Calculated properties

Crystal; Symmetry; Case; Theory; Result
InGeSe; #166; -; G0W0@HSE06 with spin-orbit coupling; "E_inv (G0W0, negative for inverted bands) 1.00 eV; energy margin of the topological classification (G0W0) 1.00 eV; lasting inversion energy from one-shot GW 1.00 eV"
K2MgSn; #194; -; G0W0@HSE06 with spin-orbit coupling; "E_inv (G0W0, negative for inverted bands) 0.07 eV; energy margin of the topological classification (G0W0) 0.07 eV; lasting inversion energy from one-shot GW 0.07 eV"
SC16 GaAs; -; -; G0W0@HSE06 with spin-orbit coupling; "E_inv (G0W0, negative for inverted bands) -0.02 eV; energy margin of the topological classification (G0W0) 0.02 eV; lasting inversion energy from one-shot GW 0.00 eV"
Sb2Te2S; R-3m; -; G0W0@HSE06 with spin-orbit coupling; "E_inv (G0W0, negative for inverted bands) 0.26 eV; energy margin of the topological classification (G0W0) 0.26 eV"
rhombohedral Sb2Se3; -; -; G0W0@HSE06 with spin-orbit coupling; "E_inv (G0W0, negative for inverted bands) 0.29 eV; energy margin of the topological classification (G0W0) 0.29 eV"
cubic antiperovskite Ca3SnO; -; -; G0W0@HSE06 with spin-orbit coupling; "E_inv (G0W0, negative for inverted bands) 0.57 eV; energy margin of the topological classification (G0W0) 0.57 eV"
HgSe; #62; -; G0W0@HSE06 with spin-orbit coupling; "E_inv (G0W0, negative for inverted bands) 2.54 eV; energy margin of the topological classification (G0W0) 2.54 eV"
Bi2HgSe4; #166; -; G0W0@HSE06 with spin-orbit coupling; "E_inv (G0W0, negative for inverted bands) 0.52 eV; energy margin of the topological classification (G0W0) 0.52 eV"
NaCdBi; #129; -; G0W0@HSE06 with spin-orbit coupling; "E_inv (G0W0, negative for inverted bands) -0.76 eV; energy margin of the topological classification (G0W0) 0.49 eV; lasting inversion energy from one-shot GW 0.00 eV"
ZnSnSb2; #115; -; G0W0@HSE06 with spin-orbit coupling; "E_inv (G0W0, negative for inverted bands) 0.29 eV; energy margin of the topological classification (G0W0) 0.29 eV"
Bi2Sb2Se3; #166; -; G0W0@HSE06 with spin-orbit coupling; "E_inv (G0W0, negative for inverted bands) -1.07 eV; energy margin of the topological classification (G0W0) 0.85 eV; lasting inversion energy from one-shot GW -0.85 eV"
Ge3As2Te6; #166; -; G0W0@HSE06 with spin-orbit coupling; "E_inv (G0W0, negative for inverted bands) 0.14 eV; energy margin of the topological classification (G0W0) 0.14 eV; lasting inversion energy from one-shot GW 0.14 eV"
GeS; #166; -; G0W0@HSE06 with spin-orbit coupling; "E_inv (G0W0, negative for inverted bands) 0.96 eV; energy margin of the topological classification (G0W0) 0.96 eV; lasting inversion energy from one-shot GW 0.96 eV"
CdIn2SiAs4; I-42m; -; G0W0@HSE06 with spin-orbit coupling; "E_inv (G0W0, negative for inverted bands) 1.08 eV; energy margin of the topological classification (G0W0) 1.08 eV"
Bi2Sn3Te2S4; #166; -; G0W0@HSE06 with spin-orbit coupling; "E_inv (G0W0, negative for inverted bands) -0.03 eV; energy margin of the topological classification (G0W0) 0.03 eV; lasting inversion energy from one-shot GW 0.00 eV"
GaGeSb; P-3m1; -; G0W0@HSE06 with spin-orbit coupling; "E_inv (G0W0, negative for inverted bands) -0.89 eV; energy margin of the topological classification (G0W0) 0.07 eV; lasting inversion energy from one-shot GW 0.00 eV"
hexagonal Ge2Sb2Te5; #164; -; G0W0@HSE06 with spin-orbit coupling; "E_inv (G0W0, negative for inverted bands) 0.14 eV; energy margin of the topological classification (G0W0) 0.14 eV"
As2TeSe2; #14; -; G0W0@HSE06 with spin-orbit coupling; "E_inv (G0W0, negative for inverted bands) 2.14 eV; energy margin of the topological classification (G0W0) 2.14 eV; lasting inversion energy from one-shot GW 2.14 eV"
SrCaAu2As2; #51; -; G0W0@HSE06 with spin-orbit coupling; "E_inv (G0W0, negative for inverted bands) -0.65 eV; energy margin of the topological classification (G0W0) 0.65 eV; lasting inversion energy from one-shot GW -0.65 eV"
rhombohedral Bi; R-3m; -; G0W0@HSE06 with spin-orbit coupling; "E_inv (G0W0, negative for inverted bands) -2.54 eV; energy margin of the topological classification (G0W0) 0.06 eV; lasting inversion energy from one-shot GW 0.00 eV"
tetradymite-type Bi2Te2Se; -; -; G0W0@HSE06 with spin-orbit coupling; "E_inv (G0W0, negative for inverted bands) -0.11 eV; energy margin of the topological classification (G0W0) 0.11 eV; lasting inversion energy from one-shot GW -0.11 eV"
Hg2SnGeAs4; #82; -; G0W0@HSE06 with spin-orbit coupling; "E_inv (G0W0, negative for inverted bands) -0.68 eV; energy margin of the topological classification (G0W0) 0.19 eV; lasting inversion energy from one-shot GW -0.19 eV"
HgGeSe; #11; -; G0W0@HSE06 with spin-orbit coupling; "E_inv (G0W0, negative for inverted bands) 0.25 eV; energy margin of the topological classification (G0W0) 0.25 eV; lasting inversion energy from one-shot GW 0.25 eV"
Hg3ZnTe4; I-42m; -; G0W0@HSE06 with spin-orbit coupling; "E_inv (G0W0, negative for inverted bands) 0.34 eV; energy margin of the topological classification (G0W0) 0.34 eV; lasting inversion energy from one-shot GW 0.34 eV"
gray As; R-3m; -; G0W0@HSE06 with spin-orbit coupling; "E_inv (G0W0, negative for inverted bands) -2.10 eV; energy margin of the topological classification (G0W0) 0.47 eV; lasting inversion energy from one-shot GW -0.47 eV"
Bi2Se3; #12; -; G0W0@HSE06 with spin-orbit coupling; "E_inv (G0W0, negative for inverted bands) 0.90 eV; energy margin of the topological classification (G0W0) 0.90 eV"
GeSe; R-3m; -; G0W0@HSE06 with spin-orbit coupling; "E_inv (G0W0, negative for inverted bands) 0.58 eV; energy margin of the topological classification (G0W0) 0.58 eV"
Tl2Te; #194; -; G0W0@HSE06 with spin-orbit coupling; "E_inv (G0W0, negative for inverted bands) 0.49 eV; energy margin of the topological classification (G0W0) 0.49 eV; lasting inversion energy from one-shot GW 0.49 eV"
LiCdBi; #216; -; G0W0@HSE06 with spin-orbit coupling; "E_inv (G0W0, negative for inverted bands) -1.65 eV; energy margin of the topological classification (G0W0) 1.65 eV; lasting inversion energy from one-shot GW 0.00 eV"
SnSb2Te4; #166; -; G0W0@HSE06 with spin-orbit coupling; "E_inv (G0W0, negative for inverted bands) 0.19 eV; energy margin of the topological classification (G0W0) 0.19 eV; lasting inversion energy from one-shot GW 0.19 eV"
Sb4As2Te3; #164; start: HSE06; G0W0@HSE06 with spin-orbit coupling; E_inv (G0W0, negative for inverted bands) -0.81 eV
Bi2Po2S; #166; -; G0W0@HSE06 with spin-orbit coupling; "E_inv (G0W0, negative for inverted bands) -1.22 eV; energy margin of the topological classification (G0W0) 0.04 eV; lasting inversion energy from one-shot GW -0.04 eV"